Simulation summary

HSE gives Fe_B in BN (space group #216) (charge -1, spin 2, about D2d symmetry, nucleus: B with 4 N at 1.50 to 1.59 Å, 2.6 Å from the atom with the most spin, mean of 8 alike) (remark: in a test radical the isotropic part was over 25% off the all-electron value) an isotropic component of the boron-11 hyperfine interaction of 0.78 MHz and a ¹¹B anisotropic hyperfine constant b (A∥ = a + 2b) of 1.27 MHz.